Computed values

Within PBE+D3(BJ), an isolated sheet of SbGaSe2S (two monolayers stacked with a 180° twist, selenium above sulfur) (remark: doubtful) is found to have a conduction band minimum below the vacuum level of 4.9 eV.
Within PET-OMat-S (machine-learned potential), Hf2AlAsTe2 (space group P-4m2) is found to have an isotropic shear modulus μ (Hill approximation) of 38.90 GPa, an E_Hill of 91.89 GPa, an elastic modulus C11 of 157.9 GPa, an elastic modulus C12 of 58.40 GPa, an elastic modulus C13 of 32.37 GPa and an elastic modulus C33 of 30.32 GPa.
An isolated sheet of ordered In0.5Ga0.5S0.5Se0.5 (bilayer, one layer rotated by 180°, Se at the hollow site) was studied in PBE+D3(BJ) (remark: doubtful), where its valence band maximum below the vacuum level equals 5.8 eV.
An isolated sheet of chromium diselenide (bilayer, 180° twist, Se on top of Se) was studied in HSE06 (remark: doubtful: this k-mesh is coarse for a metal), where its vacuum work function equals 6.4 eV.
Measurements on GeO2 (rutile, P42/mnm) find a band gap of 4.6 eV. Within HSE06, ideal beta-cristobalite germanium dioxide is found to have a theoretical bandgap energy of 5.2 eV.
Within PET-OMat-S (machine-learned potential), MnCoPt3Ni3 (space group Pmm2) (1 + 1 superlattice) is found to have a formation energy of -0.2 eV/atom.
Within r2SCAN+D3(BJ), an isolated sheet of BiSbSTe2 (bilayer, parallel stacking, Te over Sb) is found to have a bilayer binding energy of 0.295 J/m².
ordered TiTa0.5Nb0.5Mo2 (space group P21/m) (periodic 2/2 multilayer) was studied in PBE, where its crystallographic density D_x equals 9.520 g cm⁻³, its mean nearest-neighbour (NN) spacing equals 2.720 Å, its a-axis lattice constant equals 2.826 Å, its unit cell dimension b equals 8.823 Å, its c-axis lattice parameter equals 10.61 Å and its β (conventional cell) equals 96.69 degrees.
Within HSE06, an isolated sheet of cadmium bromide (parallel-stacked bilayer, Br on top of Br) is found to have a theoretical minimum direct band gap of 4.327 eV.
ordered SrPd2AsSb0.5P0.5 (space group P4mm) (periodic 1/1 multilayer) was studied in PBE, where its density of electronic states g(E) within roughly 0.4 eV on either side of the Fermi level equals 0.449 states/eV per atom.
Within PBE, WCrN2 (space group P63/mmc) is found to have a cell volume per atom of 9 Å³ per atom.
Within r2SCAN+D3(BJ), SbAsS2I2 (space group P21/m) (periodic 4/4 multilayer) is found to have a cell volume per atom of 29 Å³ per atom.
A sheet of Zn2PI (two layers, turned 180°, I over I) was studied in PBE+D3(BJ), where its theoretical minimum direct band gap equals 0.705 eV.
ordered In0.5Al0.5Sb (space group R3m) was studied in SCAN (remark: doubtful: it includes the strain energy of another functional's geometry), where its formation energy equals -0.2 eV/atom.
Cs2CdPbF6 (space group Fm-3m) (1 + 1 superlattice) was studied in PBE0@PBE, where its theoretical bandgap energy equals 5.8 eV.
Within r2SCAN, In2Al2P2BiSb (space group Pc) (periodic 2/2 multilayer) (remark: doubtful: it includes the strain energy of another functional's geometry) is found to have a formation energy of -0.2 eV/atom.